First-principles data

trigonal NaMgSbCl6 (No. 149)
functional: HSE
volume per atom: 26.5 A^3/atom

CrCo2 (Cmcm)
functional: r2SCAN-L
average DOS within approximately ±0.2 eV of the Fermi level: 1.145 states/eV per atom